DFT results

aqueous cleavage of the Si-Si bond of Si(OH)3-SiH2BH3⁻ (a cluster model of boron-doped silicon) by HF, 3 extra explicit H2O, [etchant] = 1 M, associative pathway
functional: ωB97M-V/SMD//B3LYP-D4
remark: this method missed its lab check; the change with temperature is unreliable
largest free energy barrier at 80 °C measured from the reactants or any preceding minimum: 183.4 kJ mol⁻¹
common logarithm of the transition-state theory (TST) rate per bond per second in 1 molar etchant at 80 °C: -14.3

the aqueous cleavage of the Zr-O bond of Zr(OH)3-OSi(OH)3 (a cluster model of a silicate of Zr) by HF with H3O⁺, 3 further explicit waters, etchant at 1 mol/L, its parts already together, a path on which the metal first binds the new group
functional: ωB97M-V/SMD//B3LYP-D4
remark: this method missed its lab check; the change with temperature is unreliable; the metal has fewer neighbors than in many solids, so may react far more easily than its film; the metal may hold too few waters; ωB97M-V's barriers on metals are below measured ones; forms with a further bridge, which can be much lower, were left out
largest free energy barrier at 80 °C measured from the reactants or any preceding minimum: 67.2 kJ mol⁻¹
log10 of the per-bond transition state theory rate in s⁻¹ at 80 °C with 1 M preformed etchant complex: 2.9

aqueous cleavage of the Si-O bond of Si(CH2NH2)(OH)2-OSiH3 (a cluster model of a low-k film or a silane's monolayer) by water (helped by H3PO4), 3 extra explicit H2O, [etchant] = 1 M, associative pathway
functional: ωB97M-V/SMD//B3LYP-D4
remark: this method missed its lab check; the change with temperature is unreliable
largest free energy barrier at 80 °C measured from the reactants or any preceding minimum: 52.0 kJ mol⁻¹
common logarithm of the transition-state theory (TST) rate per bond per second in 1 molar etchant at 80 °C: 5.2
largest free energy barrier at 160 °C measured from the reactants or any preceding minimum: 54.4 kJ mol⁻¹
common logarithm of the transition-state theory (TST) rate per bond per second in 1 molar etchant at 160 °C: 6.4

Ti-O bond breaking by H2O2(aq), without O-O scission, in TiO2 modeled as a Ti(OH)3-OTi(OH)3 cluster, with 3 extra explicit water molecules and 1 M etchant, route where the new group first attaches to the metal
functional: ωB97M-V/SMD//B3LYP-D4
remark: this method missed its lab check; the change with temperature is unreliable; the metal has fewer neighbors than in many solids, so may react far more easily than its film; the metal may hold too few waters; ωB97M-V's barriers on metals are below measured ones; forms with a further bridge, which can be much lower, were left out
largest free energy barrier at 80 °C measured from the reactants or any preceding minimum: 74.7 kJ mol⁻¹
common logarithm of the transition-state theory (TST) rate per bond per second in 1 molar etchant at 80 °C: 1.8

Ga–As bond cleavage in Ga(OH)2(H2O)-AsH2 (a cluster model of GaAs) by OH⁻ in aqueous solution, hydrolytic pathway, 1 M etchant, 3 added explicit waters
functional: ωB97M-V/SMD//B3LYP-D4
remark: this method missed its lab check; the change with temperature is unreliable; the metal has fewer neighbors than in many solids, so may react far more easily than its film; the metal may hold too few waters; ωB97M-V's barriers on metals are below measured ones
largest free energy barrier at 80 °C measured from the reactants or any preceding minimum: 82.7 kJ mol⁻¹
common logarithm of the transition-state theory (TST) rate per bond per second in 1 molar etchant at 80 °C: 0.6

water-induced Si–F bond rupture facilitated by NH3 in Si(OSiH3)3–F (a cluster mimicking fluorinated SiO2) under aqueous conditions, 3 extra explicit H2O, [etchant] = 1 M, associative pathway
functional: ωB97M-V/SMD//B3LYP-D4
remark: this method missed its lab check; the change with temperature is unreliable
largest free energy barrier at 80 °C measured from the reactants or any preceding minimum: 59.8 kJ mol⁻¹
common logarithm of the transition-state theory (TST) rate per bond per second in 1 molar etchant at 80 °C: 4.0

aqueous cleavage of the Si-O bond of SiF3-OSi(CH3)3 (a cluster model of a silylated oxide or low-k film) by HF with H3O⁺, 1 M pre-complexed etchant, +3 explicit H2O, associative route
functional: ωB97M-V/SMD//B3LYP-D4
remark: this method missed its lab check; the change with temperature is unreliable
largest free energy barrier at 80 °C measured from the reactants or any preceding minimum: 65.1 kJ mol⁻¹
log10 of the per-bond transition state theory rate in s⁻¹ at 80 °C with 1 M preformed etchant complex: 3.2

the aqueous cleavage of the Ga-Sb bond of Ga(OH)2(H2O)-SbH2 (a cluster model of GaSb) by HBr, 3 further explicit waters, etchant at 1 mol/L, its parts already together, direct path with no adduct
functional: ωB97M-V/SMD//B3LYP-D4
remark: this method missed its lab check; the change with temperature is unreliable; a lower path may exist; the metal has fewer neighbors than in many solids, so may react far more easily than its film; the metal may hold too few waters; ωB97M-V's barriers on metals are below measured ones
largest free energy barrier at 80 °C measured from the reactants or any preceding minimum: 94.0 kJ mol⁻¹
log10 of the per-bond transition state theory rate in s⁻¹ at 80 °C with 1 M preformed etchant complex: -1.0

aqueous cleavage of the B-N bond of B(OH)2-NHBH2 (a cluster model of boron nitride) by HF with H3O⁺, 1 M pre-complexed etchant, +3 explicit H2O, associative route
functional: ωB97M-V/SMD//B3LYP-D4
remark: this method missed its lab check; the change with temperature is unreliable
largest free energy barrier at 80 °C measured from the reactants or any preceding minimum: 69.6 kJ mol⁻¹
log10 of the per-bond transition state theory rate in s⁻¹ at 80 °C with 1 M preformed etchant complex: 2.6

aqueous-phase F⁻ attack that cleaves the Si–N bond of the SiN_x model cluster Si(NHSiH3)(OH)2-NHSiH3, 3 extra explicit H2O, [etchant] = 1 M, associative pathway
functional: ωB97M-V/SMD//B3LYP-D4
remark: this method missed its lab check; the change with temperature is unreliable; ωB97M-V's Si-N barriers are far below those from measured etch rates
largest free energy barrier at 80 °C measured from the reactants or any preceding minimum: 77.9 kJ mol⁻¹
common logarithm of the transition-state theory (TST) rate per bond per second in 1 molar etchant at 80 °C: 1.3

water-induced splitting of the Si–N linkage of Si(NH2)3-N(SiH3)2 (a molecular model of silicon nitride) in aqueous media, neat H₂O, associative path, 3 added explicit H₂O
functional: ωB97M-V/SMD//B3LYP-D4
remark: this method missed its lab check; the change with temperature is unreliable; probably overstates the barrier, as another protonated group would leave first; ωB97M-V's Si-N barriers are far below those from measured etch rates
overall free-energy barrier ΔG‡ (80 °C, largest climb from the reactants or any earlier minimum, even an off-pathway one): 93.2 kJ mol⁻¹
lg(k/s⁻¹) per bond from Eyring theory in pure H2O at 80 °C: -0.9
overall free-energy barrier ΔG‡ (160 °C, largest climb from the reactants or any earlier minimum, even an off-pathway one): 107.3 kJ mol⁻¹
lg(k/s⁻¹) per bond from Eyring theory in pure H2O at 160 °C: 0.0

F⁻-mediated hydrolysis of the Si–O linkage in the SiO2 model compound Si(OSiH3)2(OH)-OSiH3 under aqueous conditions, 3 extra explicit H2O, [etchant] = 1 M, associative pathway
functional: ωB97M-V/SMD//B3LYP-D4
remark: this method missed its lab check; the change with temperature is unreliable
largest free energy barrier at 80 °C measured from the reactants or any preceding minimum: 83.7 kJ mol⁻¹
common logarithm of the transition-state theory (TST) rate per bond per second in 1 molar etchant at 80 °C: 0.5